{"formula": "cubic Zr4Ni7Ge6", "sg": "#229", "xc": "HSE06", "density of states within about 0.4 eV of the Fermi energy [states/eV per atom]": 0.618}
{"formula": "rhombohedral ScPd3Au3", "sg": "#148", "xc": "LDA", "density of states within about 0.4 eV of the Fermi energy [states/eV per atom]": 0.483}
{"formula": "tetragonal Ir2CuZn5", "sg": "#139", "case": "neutral copper on the zinc site (next to 4 Ir and 8 Zn), 32 atoms per supercell", "xc": "TM", "density of states within about 0.4 eV of the Fermi energy [states/eV per atom]": 0.325}
{"formula": "CsCl-type PdAl", "xc": "WC", "density of states within about 0.4 eV of the Fermi energy [states/eV per atom]": 0.315}
{"formula": "tetragonal NbW8", "sg": "#139", "xc": "SCAN+rVV10", "density of states within about 0.4 eV of the Fermi energy [states/eV per atom]": 0.397}
{"formula": "tetragonal TiNbAl2", "sg": "#123", "case": "neutral aluminum vacancy defect, 32 atoms per supercell", "xc": "HSEsol", "density of states within about 0.4 eV of the Fermi energy [states/eV per atom]": 0.480}
{"formula": "hexagonal InAl2C", "sg": "#194", "case": "substitutional lead impurity at the indium site, 1 out of 8", "xc": "WC", "density of states within about 0.4 eV of the Fermi energy [states/eV per atom]": 0.163}
{"formula": "hexagonal V4ZnC2S", "sg": "#187", "case": "neutral carbon on the sulfur site, 32 atoms per supercell", "xc": "r2SCAN", "density of states within about 0.4 eV of the Fermi energy [states/eV per atom]": 0.519}
{"formula": "monoclinic MgNi3", "sg": "#12", "case": "substitutional cadmium impurity at the magnesium site (20-fold site), 1 out of 9", "xc": "PBEsol", "density of states within about 0.4 eV of the Fermi energy [states/eV per atom]": 1.161, "net spin magnetisation per cell [Bohr magnetons]": 0.001, "maximum site-projected spin moment [Bohr magnetons]": 0.000}
{"formula": "hexagonal hafnium diboride", "case": "substitutional iridium impurity at the hafnium site, 1 out of 8", "xc": "PBEsol", "density of states within about 0.4 eV of the Fermi energy [states/eV per atom]": 0.202}
{"formula": "monoclinic GeSi8C", "sg": "#8", "xc": "HSE06", "density of states within about 0.4 eV of the Fermi energy [states/eV per atom]": 0.031}
{"formula": "cubic Sc6ZrS8", "sg": "#225", "case": "neutral zirconium on the scandium site, 30 atoms per supercell", "xc": "HSE06", "density of states within about 0.4 eV of the Fermi energy [states/eV per atom]": 0.400}
{"formula": "tetragonal TiNb2Cu", "sg": "#99", "xc": "LDA", "density of states within about 0.4 eV of the Fermi energy [states/eV per atom]": 1.036}
{"formula": "tetragonal Sc9ZrAl2", "sg": "#123", "case": "neutral aluminum on the scandium site (site 1 of 4), 24 atoms per supercell", "xc": "PBEsol", "density of states within about 0.4 eV of the Fermi energy [states/eV per atom]": 1.242}
{"formula": "monoclinic FeCoNi3", "sg": "#8", "xc": "r2SCAN+rVV10", "density of states within about 0.4 eV of the Fermi energy [states/eV per atom]": 0.799, "spin polarization near the Fermi level [%]": -65.90, "maximum site-projected spin moment [Bohr magnetons]": 3.050, "mixing energy relative to Fe2Ni3 and Co2Ni3 in the C2/m structure [meV/atom]": -15.62}
{"formula": "MoWCoNi2Si4", "sg": "Cm", "xc": "HSE06", "density of states within about 0.4 eV of the Fermi energy [states/eV per atom]": 0.331, "mixing energy relative to W2CoNi2Si4 and Mo2CoNi2Si4 in the Imm2 structure [meV/atom]": 0.978}
{"formula": "As", "sg": "Imma", "xc": "LDA", "density of states within about 0.4 eV of the Fermi energy [states/eV per atom]": 0.117}
{"formula": "trigonal tantalum disilicide", "sg": "#151", "case": "substitutional zinc impurity at the silicon site, 1 out of 18", "xc": "LDA", "density of states within about 0.4 eV of the Fermi energy [states/eV per atom]": 0.281}
{"formula": "FeNi4Zn3", "sg": "P4/mmm", "case": "Pt substituting for Ni (next to 4 Ni and 8 Zn), 25% Pt", "xc": "GAM", "density of states within about 0.4 eV of the Fermi energy [states/eV per atom]": 0.530, "spin polarization near the Fermi level [%]": -41.99, "net spin magnetisation per cell [Bohr magnetons]": 3.88, "maximum site-projected spin moment [Bohr magnetons]": 3.016}
{"formula": "Sc3ZnO", "sg": "Pm-3m", "case": "neutral Sc-on-Zn antisite, 40-atom cell", "xc": "HSE12s", "density of states within about 0.4 eV of the Fermi energy [states/eV per atom]": 0.443}
{"formula": "Pt5S2Se3Te5", "sg": "P3m1", "case": "Sb substituting for Te (site 4 of 5), 1 in 15", "xc": "HISS", "density of states within about 0.4 eV of the Fermi energy [states/eV per atom]": 0.167}
{"formula": "trigonal TaW3S3Se5", "sg": "#156", "xc": "HSE06+D3(BJ)", "density of states within about 0.4 eV of the Fermi energy [states/eV per atom]": 0.149}
{"formula": "orthorhombic MoIr5", "sg": "#38", "xc": "vdW-DF-C09", "density of states within about 0.4 eV of the Fermi energy [states/eV per atom]": 0.817}
{"formula": "cubic Pd2CuAs", "sg": "#225", "xc": "PBEsol", "density of states within about 0.4 eV of the Fermi energy [states/eV per atom]": 0.424}